We ran HSE06 on WNb<sub>2</sub>O<sub>8</sub> (Cm) and found that its calculated minimum direct energy gap is 3.606 eV.